First-principles data

At the harmonic transition-state theory on rev-vdW-DF2 level, the Ru(acac)2(CO)2* → Ru(acac)(CO)2* + acac* step on Ru(0001) with 5.0 CH3 per 100 Å² preadsorbed (1.59 nm² cell, acac: acetylacetonate) (remark: this method missed its lab check on clean surfaces' barriers; may be too fast, as any rise to the separated fragments isn't counted) shows a log10 of the forward rate coefficient in s⁻¹ at 200 °C of -1.2, a log10 of the forward rate coefficient in s⁻¹ at 300 °C of 1.5 and a log10 of the forward rate coefficient in s⁻¹ at 400 °C of 3.3.

At the harmonic transition-state theory on optB88-vdW//rev-vdW-DF2 level, the reaction SiH3CH3* → CH3* + SiH3* on Si-terminated C54-TiSi2(111) precovered with 17.6 Ti per nm² (1.36 nm² of surface per periodic cell) (remark: the same calculation in rev-vdW-DF2 missed its lab check on clean surfaces' barriers; the program warned about an electronic state; an adsorbed state may be short-lived; it may split as it lands; the barrier may be far too high, as the path may not begin at the reactant's lowest pose; the path may rise further; only an estimate, as no saddle converged; further bonds break past the saddle) shows a log10 of the forward rate coefficient in s⁻¹ at 200 °C of -3.8, a log10 of the forward rate coefficient in s⁻¹ at 300 °C of -0.6 and a log10 of the forward rate coefficient in s⁻¹ at 400 °C of 1.5.

According to harmonic transition-state theory on r²SCAN+rVV10//rev-vdW-DF2, CH3OH* → CH3O* + H* on Mo(110) precovered with 7.1 CO/nm² (1.12 nm² of surface per periodic cell) (remark: the same calculation in rev-vdW-DF2 missed its lab check on clean surfaces' barriers; the barrier may be too high, as the path starts above the reactants' lowest state) has a log10 of the forward rate coefficient in s⁻¹ at 200 °C of 9.1, a log10 of the forward rate coefficient in s⁻¹ at 300 °C of 9.8, a log10 of the forward rate coefficient in s⁻¹ at 400 °C of 10.4 and a log10 of the backward rate constant in site⁻¹ s⁻¹ at 300 °C and unit coverages of -1.2.

According to harmonic transition-state theory on RPBE//rev-vdW-DF2, Ir(cyclo[C(CHCH3)CHCHCHCH])(chd)* → Ir(chd)* + cyclo[C(CHCH3)CHCHCHCH]* on Ir(211) (chd: 1,3-cyclohexadiene) (remark: an adsorbate's ring lies on the surface, and has nearly left its metal; an earlier saddle may be higher; no saddle, and the path may rise further) has a log10 of the forward rate coefficient in s⁻¹ at 200 °C of 10.4, a log10 of the forward rate coefficient in s⁻¹ at 300 °C of 10.8 and a log10 of the forward rate coefficient in s⁻¹ at 400 °C of 11.1.